1. product complex of the gas-phase protolysis Ti(N(CH3)2)3Cp + HI → Ti(N(CH3)2)3I + CpH, singlet: ωB97X-D3(BJ) Ti-C bond length (bond that breaks during the reaction) 4.40 Å, Mayer bond order of the Ti–C bond broken in the reaction 0.00, H-I bond length (bond that breaks during the reaction) 3.42 Å, Mayer bond order of the H–I bond broken in the reaction 0.00, distance between the Ti and I atoms that become bonded in the reaction 2.63 Å, Mayer bond order of the new Ti–I bond made by the reaction 0.96
2. gas-phase ligand-exchange reaction Ti(CH3)2Br2 + Al(CH3)3 → Ti(CH3)3Br + Al(CH3)2Br: ωB97X-D3(BJ) d(Ti–C) of the new bond in the first product 2.04 Å, BO_Mayer(Ti–C) of the new bond in product 1 1.14, Ti Hirshfeld charge (first product) 0.50 e, length of the newly formed Al–Br bond in the second product 2.27 Å, Mayer bond order between the newly bonded Al and Br atoms in the second product 1.12, partial atomic charge of aluminum in the second product (Hirshfeld method) 0.55 e